DFT results

When the neutral O interstitial (Oᵢ) in La₆PtSe₅ in C2/m, No. 12 (36-atom supercell, elemental reference states) is calculated with GAM (remark: doubtful: it includes the strain energy of another functional's geometry), the formation energy is -3.67 eV.

We ran rVV10 on a freestanding sheet of antimony(III) selenide in P2₁/c, No. 14 (layer number N = 1) and found that its direction-averaged hole mass mh (harmonic mean) is 0.385 m_e.

When ytterbium dodecaboride (001) in Fm-3m, No. 225 (3.7 Å thick film) is calculated with DFT-HSE06 (remark: doubtful), the workfunction is 6.08 eV. Measurements on YbB12 (phase not stated) find a work function of 4.2 eV (compact sample, effective value at 1900 K, thermionic emission).

We ran DFT-HSE06 on CsLiCuAgBr₄ in C2, No. 5 and found that its calculated bandgap is 3.63 eV.

When Rh incorporated on the Hf sublattice (Rh_Hf) in rock-salt hafnium monocarbide in Fm-3m, No. 225 (1/16 substitution) is calculated with DFT-PBEsol, the substitution energy is 4.48 eV.

We ran DFT-r2SCAN on Hg₂Zn₃Se₅ in Imm2, No. 44 and found that its heat of formation is -0.60 eV per atom.

When PdSbF₆ (001) in Fm-3m, No. 225 (8.3 Å thick film) is calculated with MGGAC, the calculated bandgap is 0.00 eV.

We ran DFT-r2SCAN on Mn2Pd5Sb in Pbam and found that its DOS near EF (about ±0.4 eV) is 0.365 states/eV per atom and its highest spin moment of any atom is 4.220 Bohr magnetons.